Computed values

Task: estimate the DFT (r2SCAN) result for potassium silver antimonide (K2AgSb) (Cmcm, No. 63) (uniaxial strain ε = -2.25% along [100]).
Answer: theoretical smallest direct gap 1.613 eV

Q: What does vdW-DF-cx give for cesium lanthanum bismuth sulfide (Cs2LaBiS4) (P2/m, No. 10) (at the lattice parameters of Cs2LaBiSe4)?
A: The theoretical band gap is 1.83 eV.

Task: estimate the DFT (r2SCAN) result for ordered Mg0.4Cd0.6S (R3m, No. 160).
Answer: volume 24.3 Å³ per atom

Task: estimate the PBEsol+D3 result for gamma-InSe (R3m, No. 160) (uniaxial strain ε = -1.5% along [1-100]).
Answer: volume 28.3 Å³ per atom